Simulation summary

[hybrid DFT (HSE06)] water interstitial (H2O or 2 OH) in a-InGaZnO4 (low density, 5.53 g cm⁻³), at a site beside a void where it rests at charge 0 as two hydroxyls, with O bonded to Ga at 1.97 Å, In at 2.15 Å, and O bonded to Ga at 1.93 Å, In at 2.16 Å (remark: a learned potential made the glass; not checked against measurements, and a related check on crystals missed; one site in one model): energy as two hydroxyls less that as the whole molecule = -0.02 eV